{"formula": "GaAl7As4Sb4", "sg": "Cm", "case": "+3% biaxial strain in the (100) plane", "xc": "MS2", "CBM effective mass [m_0]": 0.14}
{"formula": "NbS2Cl2", "sg": "#12", "case": "ε = -3.6% along [001], all other strain components zero", "xc": "WC", "hole effective mass (harmonic mean over directions) [m_0]": 1.883}
{"formula": "Ge5Si2C3", "sg": "#8", "case": "at a pressure of 4 GPa", "xc": "DFT-r2SCAN", "a-axis lattice constant [Å]": 20.96, "cell length b [Å]": 2.825, "unit-cell edge length c [Å]": 4.691, "mass per unit volume [g/cm3]": 5.560, "mean distance to the closest neighbouring atom [Å]": 2.013, "smallest first-neighbour distance of germanium [Å]": 1.909}
{"formula": "Cu2PbO2", "sg": "C2/c", "xc": "revPBE", "remark": "doubtful: it includes the strain energy of another functional's geometry", "E_form [eV atom⁻¹]": -0.6}
{"formula": "RhPtAl2", "sg": "P4/mmm", "xc": "DFT-r2SCAN", "mass per unit volume [g/cm3]": 10.58, "mean distance to the closest neighbouring atom [Å]": 2.611, "a-axis lattice constant [Å]": 3.093, "unit-cell edge length c [Å]": 5.775, "average nearest-neighbor distance at the 8-coordinate Pt site [Å]": 2.640}
{"formula": "VO2(R)", "case": "initial space group P21/c", "xc": "DFT-PBE", "magnetic moment [μB/atom]": 0.3}
{"formula": "alpha-quartz SiO2", "case": "uniaxially strained by -1.5% along [1-100]", "xc": "DFT-PBEsol", "static dielectric constant κ": 5, "experimental value": "unstrained SiO2 (hexagonal, P3121): static permittivity 4.5 (at 1 MHz)"}
{"formula": "Cd3BeSe4", "sg": "#65", "xc": "DFT-PBEsol", "mean atomic volume [Å3/atom]": 21}
{"formula": "LaCrAsS", "sg": "#129", "xc": "DFT-PBE", "magnetic moment [μB/atom]": 0.0}
{"formula": "Sc4IrCuAl2", "sg": "#166", "xc": "SevenNet-0 (machine-learned potential)", "remark": "without LO-TO splitting", "highest-frequency Γ mode without LO–TO splitting [cm^-1]": 265}
{"formula": "ordered Hf0.5Ti0.5O2", "sg": "#14", "case": "uniaxially strained by +1% along [100]", "xc": "PET-MAD-S 1.6 (machine-learned potential)", "mean atomic volume [Å3/atom]": 11}
{"formula": "InGaNAs", "sg": "#160", "xc": "PBE+D3(BJ)", "DOS within ~0.2 eV of E_F [states/eV per atom]": 0.105}
{"formula": "ordered Si0.5Ge0.5", "sg": "#166", "case": "+1% equibiaxial strain in (0001)", "xc": "GLLB-SC", "computed minimum vertical band gap [eV]": 1.124}
{"formula": "Zn5SSe3Te", "sg": "#44", "xc": "DFT (LDA)", "computed minimum vertical band gap [eV]": 0.870}
{"formula": "InAl2P3", "sg": "#119", "xc": "GFN1-xTB (tight binding)", "elastic constant C44 [GPa]": 39.92, "ν_VRH": 0.306, "calculated Vickers hardness (empirical relation) [GPa]": 4.728, "longitudinal sound speed in the polycrystalline material [km s⁻¹]": 5.977, "transverse acoustic velocity v_T in polycrystalline form [km s⁻¹]": 3.159, "Debye temperature (elastic) [K]": 369.3}
{"formula": "ordered WS1.75Se0.25", "sg": "#156", "case": "uniaxially strained by +0.8% along [1-100]", "xc": "PBE+D3(BJ)", "computed band gap [eV]": 0.7}